Computed values

| Formula | Case | Functional | Remark | Result |
|---|---|---|---|---|
| uncovered (0001) face of ruthenium | C atom (bonded to 2 O, and to 3 Ru of the surface) of intact adsorbed CO2, adsorbate coverage of 0.99 per nm² | r²SCAN ΔSCF on r²SCAN+rVV10 geometries | - | C 1s core-electron binding energy (CEBE) from E_F on a scale anchored to one measured line 286.15 eV |
| surface-hydroxylated m-HfO2(-111) (2.3 OH_t and 2.3 OH_br per nm²) | C atom (bonded to H, O and C, and to O of the surface) of intact adsorbed butanal, adsorbate coverage of 0.76 per nm² | HSE06 ΔSCF on r²SCAN+rVV10 geometries | its lab check passed, but had no case like this; a bond of the surface opens | C 1s XPS binding energy referred to the vacuum level of the surface before adsorption and calibrated to a single measured peak 292.35 eV |
| SiO2(101) (α-cristobalite, single SiOH: 4.9 nm⁻²) | C atom (in C6H18N3Sn; bonded to 3 H and N; one of 6 alike) of the adsorbed product of the step O-H* + Sn(NMe2)4 → O-Sn(NMe2)3* + HNMe2, adsorbate coverage of 0.61 per nm² | r²SCAN ΔSCF on r²SCAN+rVV10 geometries | its lab check passed, but had no case like this; the product may have lower forms | C 1s XPS binding energy referred to the vacuum level of the surface before adsorption and calibrated to a single measured peak 291.40 eV |
| uncovered (110) face of molybdenum | C atom (in C2H6Al; bonded to 3 H and Al, and to Mo of the surface) of the adsorbed product of the step AlMe3 → AlMe2* + Me*, adsorbate coverage of 0.89 per nm² | RPBE ΔSCF on r²SCAN+rVV10 geometries | its lab check passed, but had no case like this; the product may have lower forms | C 1s core-electron binding energy (CEBE) from E_F on a scale anchored to one measured line 283.51 eV |
| Si(100)(2×1) with 0.5 ML OH and 0.5 ML H paired on each dimer, with OH confined to one side of the row | C atom (in a molecule with no bond to the surface; bonded to 3 H and O) of intact adsorbed MeOH, adsorbate coverage of 0.85 per nm² | HSE06 ΔSCF on r²SCAN+rVV10 geometries | - | C 1s XPS binding energy referred to the vacuum level of the surface before adsorption and calibrated to a single measured peak 290.89 eV |
| hydroxylated α-Al2O3(0001) (15.3 bridging OH/nm²) | C atom (in C9H24HfN3; bonded to 3 H and N; one of 3 alike) of the adsorbed product of the step O-H* + Hf(NEtMe)4 → O-Hf(NEtMe)3* + HNEtMe, adsorbate coverage of 0.73 per nm² | HSE06 ΔSCF on r²SCAN+rVV10 geometries | its lab check passed, but had no case like this; the product may have lower forms | C 1s XPS binding energy referred to the vacuum level of the surface before adsorption and calibrated to a single measured peak 289.28 eV |